Simulation summary

1. amorphous oxide with a metal composition of In:Ga:Zn = 1:3:2, O atom (bonded to 1 In, 1 Ga and 2 Zn; 3.72 Å from the defect) at interstitial H (charge -1; as a hydroxyl; nearest metals Zn at 2.6 Å, Zn at 2.7 Å, Ga at 2.7 Å, In at 2.8 Å and Ga at 2.9 Å): r²SCAN (remark: such values missed their lab check; a learned potential made the glass; metals trap two of the electrons, and in HSE06 such forms are almost never as stable as charge +1) ¹⁷O QCC (C_Q) 4.25 MHz, asymmetry parameter of the nuclear quadrupole interaction 0.74
2. reaction Co(tmeda)Cl2* → Co(CH3N(CH3)CH2CHN(CH3)CH3)Cl2* + H* on Si-terminated CoSi2(111) precovered with 6.1 I per nm², 1.49 nm² cell, tmeda: tetramethylethylenediamine: r2SCAN+rVV10//rev-vdW-DF2 (remark: the same calculation in rev-vdW-DF2 missed its lab check on clean surfaces' barriers; the barrier may be too high, as the path starts above the reactants' lowest state; the layer rearranges into a higher form than its reference, and a lower one may exist; the search may have missed a lower arrangement of the layer; the clean surface was searched harder than the layer; it binds differently on the clean surface; the clean surface's value is doubtful) transition-state energy relative to that on the clean surface, both referenced to the gas phase 2.99 eV
3. gaseous Li(Me-amd), name: (N,N'-dimethylacetamidinato)lithium: G0W0@ωB97X-D3(BJ)//ωB97X-D3(BJ) (remark: not checked against measurements) ionization energy of occupied level 2, counted from the highest, degenerate levels grouped 9.0 eV, ionization energy of occupied level 3, counted from the highest, degenerate levels grouped 9.9 eV, ionization energy of occupied level 4, counted from the highest, degenerate levels grouped 10.7 eV, ionization energy of occupied level 5, counted from the highest, degenerate levels grouped 12.8 eV, ionization energy of occupied level 6, counted from the highest, degenerate levels grouped 13.2 eV, ionization energy of occupied level 7, counted from the highest, degenerate levels grouped 13.7 eV
4. reaction of Pt(CH3)(OH)(CO)2 with H2O to form Pt(OH)2(CO)2 and CH4 in the gas phase: ωB97M-V//ωB97X-D3(BJ) (remark: this method missed its lab check on transition metals' reaction enthalpies) reaction enthalpy ΔHr (298 K) 8.2 kJ mol⁻¹, Gibbs free energy of the products relative to the reactants at 100 °C and 1 bar 12.5 kJ mol⁻¹, Gibbs free energy of the products relative to the reactants at 200 °C and 1 bar 13.6 kJ mol⁻¹, Gibbs free energy of the products relative to the reactants at 300 °C and 1 bar 14.7 kJ mol⁻¹, Gibbs free energy of the products relative to the reactants at 400 °C and 1 bar 15.8 kJ mol⁻¹